PtCoO2 (R-3m), (11-20) surface, 4.3 Å film by r²SCAN+rVV10 → density of states within about 0.2 eV of the Fermi level 0.588 states/eV per atom
TaN (P-62m), (10-10) surface, 7.4 Å film by PBE → density of states within about 0.2 eV of the Fermi level 0.372 states/eV per atom
InSb, (100)-oriented slab, thickness ≈ 14 Å, P substituted for the outermost Sb by PBEsol → density of states within about 0.2 eV of the Fermi level 0.495 states/eV per atom
TaSiC2(11-20) (R3m), 4.8 Å thick film by r2SCAN → density of states within about 0.2 eV of the Fermi level 0.247 states/eV per atom
HfZrZn, (110)-oriented slab, thickness ≈ 9 Å, Cd substituted for the outermost Zn by LDA → density of states within about 0.2 eV of the Fermi level 0.951 states/eV per atom
PbSnSb2(11-20) (P-6m2), 5.1 Å thick film by PBE (remark: doubtful) → density of states within about 0.2 eV of the Fermi level 0.684 states/eV per atom
TiNiGeSi (Pmn21), (100) surface, 3.9 Å film by BLYP (remark: doubtful) → density of states within about 0.2 eV of the Fermi level 0.665 states/eV per atom
NbSTe (R3m), 2D form, thickness of 3 layers by LDA → density of states within about 0.2 eV of the Fermi level 1.079 states/eV per atom
MgZn3O4, (010)-oriented slab, ~8 Å slab cut parallel to {110} of the tetragonal parent structure, with Cu occupying the outermost Zn sites by PBE (remark: doubtful) → density of states within about 0.2 eV of the Fermi level 0.578 states/eV per atom, spin polarisation near the Fermi level -53.48 %
Ni2B(101) (I4/mcm), 6.4 Å thick film by vdW-DF2 → density of states within about 0.2 eV of the Fermi level 0.644 states/eV per atom
δ-WN (P-6m2), (11-20) surface, 10.0 Å film by LDA → density of states within about 0.2 eV of the Fermi level 0.511 states/eV per atom
TiSbSe2Te2 (Pm), sheet, 1 layer by PBE → density of states within about 0.2 eV of the Fermi level 0.350 states/eV per atom